wurtzite AlSb in P63mc, at 600 K / r2SCAN+rVV10 / lattice thermal conductivity 18 W/(m K) / isotopically pure lattice thermal conductivity 18 W/(m K) / lattice thermal conductivity in 100 nm grains 8.5 W/(m K) / lattice thermal diffusivity 13 mm²/s / isochoric heat capacity 1.39 MJ/(m³ K) / heat capacity weighted anharmonic linewidth percent of frequency 0.68